Calculated properties

## barium aluminum silicide Ba6AlSi5 (Amm2)
r2SCAN, from the Fermi surface results
mean plasma frequency: 1.95 eV

## barium bismuth magnesium oxide BaBi2MgO6 (R3)
HSE06 results
volume: 14 Å³ per atom

## KAlPo2 (I4/mcm)
r2SCAN+rVV10 results
magnetic moment: 0.0 μB per atom

## PbV2O6 (C2/m)
r²SCAN results
density: 4.90 g/cm³
energy above competing phases: 14 meV/atom
cohesive energy: 5.53 eV/atom
measured: PbV2O6 (Pnma): density = 5.88 g/cm³

## Tl3MoO3F3 (R3)
r²SCAN results
formation energy: -2.0 eV per atom

## Lu2O2(CO3) (Cmcm)
r²SCAN results
formation energy: -3.0 eV per atom

## neodymium osmium iridium boride NdOs2Ir2B4 (P-4)
r2SCAN+rVV10 results
remark: 4f moments left out
magnetic moment: 0.0 μB per atom

## layered LiCoO2 (R-3m)
DD-r2SCANH results
excess of the least direct gap over the band gap by DD-r2SCANH: 0.08 eV